DFT results

Formula	Case	Method	Remark	E_B(Zn 2p3/2) − E_B(substrate Zn 2p3/2) [eV]
bare amorphous InGaZnO4 substrate	surface Zn atom (bonded to 3 O; 1.2 Å below the adsorbate-free surface's top heavy atom) beside intact adsorbed SiMe3(NHSiMe3), coverage 0.86 per nm²	HSE06 ΔSCF on r2SCAN+rVV10 geometries	its lab check passed, but had no case like this; one small patch, and a learned potential made the glass; a bond of the surface opens	0.26